Computed values

As measured, BaTiO3 (P4mm) has a formation enthalpy of -1659.8 kJ/mol (298 K). RPA@r²SCAN predicts that barium titanate (space group R3̄) has a formation energy per atom of -3.21 eV/atom.
r²SCAN+rVV10 gives Hf2Ti2Se5S3 (space group P1) a formation energy per atom of -1.53 eV/atom.
DFT-r2SCAN gives Cd2SePo (space group I-42d) a formation energy per atom of -0.55 eV/atom.
optB86b-vdW gives AgIn₄Pd₂Sr (space group Immm) (remark: doubtful: it includes the strain energy of another functional's geometry) a formation energy per atom of -0.45 eV/atom.
DFT-PBEsol predicts that GaLaNiPt (space group R3m) has a formation energy per atom of -0.74 eV/atom.
rVV10 predicts that Ge₂MoSi₄Ti₂ (space group C222) has a formation energy per atom of -0.31 eV/atom.
SevenNet-l3i5 (machine-learned potential) gives InSScSe₃Zn (space group P1) a formation energy per atom of -0.93 eV/atom.
MACE-MPA-0 (machine-learned potential) predicts that AsNiV (space group P6̄2m) has a formation energy per atom of -0.40 eV/atom.
optB86b-vdW gives C₂N₄NbTi₅ (space group Amm2) (remark: doubtful: it includes the strain energy of another functional's geometry) a formation energy per atom of -1.07 eV/atom.
PET-MAD-S 1.6 (machine-learned potential) gives Ca₂S₅Zn₃ (space group R3m) a formation energy per atom of -1.38 eV/atom.
rev-vdW-DF2 gives GaKS₄Sn (space group I4̄) a formation energy per atom of -0.82 eV/atom.
WC predicts that Cu₂HgS₂SnTe₂ (space group Fmm2) (remark: doubtful: it includes the strain energy of another functional's geometry) has a formation energy per atom of -0.19 eV/atom.